Al2Ga3ScN6 (P3m1, no. 156), Ga-site In (InGa) (site 1 of 3), substituted fraction x = 1/9 / DFT-LDA / lattice constant a 3.200 Å / lattice constant c 15.52 Å / mean distance from the doped site to its 4 nearest neighbours 2.114 Å / change in volume per atom 1.806 %
ordered Ge0.375Sn0.25Si0.375 (Cm, no. 8) / SevenNet-l3i5 (machine-learned potential) / bulk modulus 63 GPa
TiCrSb2 (P-3m1) / DFT (PBE) (remark: doubtful) / density of states within about 0.2 eV of the Fermi level 0.475 states/eV per atom / mean Fermi velocity 2.440 10⁵ m/s / spin polarisation near the Fermi level -12.38 % / largest spin moment on one atom 2.928 μB
Co3PdSi4 (R3), neutral Co-on-Pd antisite, 32-atom cell / r2SCAN meta-GGA / density of states within about 0.4 eV of the Fermi level 0.321 states/eV per atom
NiRb2F6 (Fm-3m, no. 225), F-site O (OF), 4.17% O doping / DFT (PBEsol) / theoretical gap between filled and empty levels 0.000 eV
Sn2Si6Ge3C5 (Imm2, no. 44) / DFT (PBE) / mean distance from C to its 4 nearest neighbours 2.067 Å
GaAlAs2 (P3m1), Cd substituting for Ga (site 3 of 3), 1 in 9 / r2SCAN meta-GGA (remark: doubtful: it includes the strain energy of another functional's geometry) / substitution energy 1.25 eV
MoTe4Br, neutral vacancy on the Mo sublattice (VMo) in a sheet, 36 atoms/cell / DFT (PBE) / electron affinity 4.13 eV
(11-20)-oriented AlBN2 surface (P3m1, no. 156), 7.1 Å thick film / HSE06 hybrid DFT / theoretical smallest direct gap 3.639 eV
(10-10)-oriented wurtzite SiC surface, H-passivated thin film, t = 5.3 Å / rev-vdW-DF2 / electron affinity 1.65 eV
ordered HfGe0.5Si0.5O4 (I-4, no. 82) / DFT (PBE) / lattice constant a 4.829 Å / lattice constant c 10.60 Å
body-centered cubic W / MS2 / density of states within about 0.4 eV of the Fermi level 0.454 states/eV per atom
(010)-oriented SnHfO4 surface (P2_1/m, no. 11), 6.9 Å thick film / PBE0@PBE / electron affinity 3.29 eV
SnSi5Ge5C (Cm, no. 8) / PET-OMat-S (machine-learned potential) / longitudinal speed of sound in a polycrystal 5.874 km/s / transverse speed of sound in a polycrystal 3.509 km/s / elastic Debye temperature 420.8 K
(110)-oriented Na2S surface (Fm-3m, no. 225), 20.3 Å thick film / DFT (PBE) / theoretical smallest direct gap 2.495 eV
ordered In0.25Ga0.25Al0.5N (Pm, no. 6), neutral vacancy on the N sublattice (VN) (next to 3 Al and 1 Ga), 32 atoms/cell / LAK / theoretical widest gap near the Fermi level 2.854 eV / theoretical gap between filled and empty levels 0.000 eV